Calculated properties

crystal & functional & remark & result \\
\hline
Si (001) contacted by Zr2Si, with interfacial Ca & r2SCAN with HSE06 band edges & this method failed its lab check & n-type barrier height 0.35 eV; p-type barrier height 0.77 eV \\
MgS/Al0.75Ga0.25As0.9375Sb0.0625 (substrate: Ge(110)) & HSE06 with spin–orbit coupling & this method failed a lab check: barrier for electrons & conduction band lineup (Al0.75Ga0.25As0.9375Sb0.0625 measured from MgS) -0.177 eV \\